DFT results

| formula | symmetry | system | theory | result |
|---|---|---|---|---|
| rhombohedral AlB4Sb3As2 | No. 160 | - | DFT (LDA) | density of states within about 0.2 eV of the Fermi level 0.186 states/eV per atom |
| monoclinic BaZrPbO5 | No. 15 | -0.5% biaxial strain in the (100) plane | DFT-HSE06 | volume 16.6 Å³ per atom |